crystal	symmetry	theory	average distance between each Al atom and its closest neighbour [Å]
Al3NP2	Pm	r2SCAN	2.010